Computed values

Crystal, Symmetry, Theory, Result
Al3RhNi2, "P4/mmm, tetragonal", DFT-r2SCAN, imaginary part of the interband dielectric function at 0.5 eV 41; imaginary part of the interband dielectric function at 0.75 eV 32; imaginary part of the interband dielectric function at 1 eV 22; imaginary part of the interband dielectric function at 1.25 eV 23; imaginary part of the interband dielectric function at 1.5 eV 13; imaginary part of the interband dielectric function at 2 eV 8.4
NpLi2NaI6, "R3, rhombohedral", r²SCAN+rVV10, electron effective mass for density of states calculations 20 m₀; effective density of states in the conduction band at 300 K 2.3e+21 per cm³; ΔE to next CB (same spin) 0.05 eV; energy separation to the opposite-spin conduction band minimum 0.81 eV; effective hole mass 7.9 m₀; effective hole mass for density of states calculations 4.0 m₀
Li3CdGa, P21/m, DFT-r2SCAN, Fermi-level DOS projected onto Cd 4d orbitals (per eV per Cd atom) 0.005; Fermi-level DOS projected onto Ga 4s orbitals (per eV per Ga atom) 0.040; Fermi-level DOS projected onto Ga 4p orbitals (per eV per Ga atom) 0.41
Pd5MgSrP2, "P4/mmm, tetragonal", DFT-r2SCAN, perceptual lightness L* 81; redness (a*) 2; b* (CIELAB color) 3; CIELAB chroma C* 4
In3Au2RhGd3, "P-62m, hexagonal", DFT-r2SCAN, magnetic moment 0.00 μB per atom
Ga2Sc5Te, "I4/mcm, tetragonal", DFT-r2SCAN, "plasma frequency ωp 1.89 eV; Fermi velocity vF (rms) 2.06 ×10⁵ m/s; electrical resistivity times electron MFP 31.4 ×10⁻¹⁶ Ω m²; ωp,min 1.86 eV; highest plasma frequency ωp in any direction 1.95 eV; product of bulk resistivity and mean free path (ρ0λ) along the optimal axis 31.2 ×10⁻¹⁶ Ω m²"
Cs2MoBr2F4, I4/mmm, r²SCAN+U+rVV10, mh* (ab plane) 4.3 m₀; effective mass of holes in the c direction 2.7 m₀
AgNiF3, Pnma, r²SCAN+U, me*[001] 0.46 m₀; me* along b 0.47 m₀; me* along a 0.47 m₀
AuRb2CsO, "P4/mmm, tetragonal", r²SCAN+rVV10, average volume per atom 34.0 Å³/atom
SnZn2Ir4Zr, "P4/mmm, tetragonal", DFT-r2SCAN, unscreened Drude plasma frequency ħω_p 4.16 eV; minimum unscreened plasma energy over polarizations 3.66 eV; lowest plasmon energy ħω_pl 18.79 eV; solar absorptance of an opaque sample 44 %; fraction of daylight transmitted by a 10-nm-thick film 24 %; hyperbolic spectral bandwidth Δ(ħω) 0.00 eV
PbCa3Cl8, "R-3m, rhombohedral", r²SCAN+rVV10, average QTAIM atomic volume of Ca 13.4 Å^3; average QTAIM atomic volume of Pb 23.9 Å^3; average QTAIM atomic volume of Cl 33.3 Å^3
CdSnSBr2, Cmcm, r²SCAN+rVV10, electron effective mass 0.67 m₀
GdScO2, R-3m, DFT-r2SCAN, occupation n_2p per O atom 4.9; normalized first moment of the occupied O 2p projected density of states about the VBM -5.10 eV
C11H11I2N5O4, "C2/c, monoclinic", r²SCAN+rVV10, occupation n_2p per N atom 3.3; normalized first moment of the occupied N 2p projected density of states about the VBM -4.71 eV; occupation n_5p per I atom 4.7; normalized first moment of the occupied I 5p projected density of states about the VBM -1.49 eV
Cd2Eu5Sb5O, "Cmcm, orthorhombic", r²SCAN+rVV10, first-neighbor distance r(Eu–O) 2.29 Å; first-neighbor distance r(Cd–Sb) 2.81 Å; first-neighbor distance r(Sb–Sb) 2.86 Å; first-neighbor distance r(Eu–Sb) 3.19 Å
CrEu2O3, "Immm, orthorhombic", DFT-HSE06, calculated bandgap 0.71 eV